First-principles data

compound	case	method	vF (Fermi-surface average) [×10⁵ m/s]
C15b AuBe5	DFT-r2SCAN optimised crystal structure	PBEsol	8.62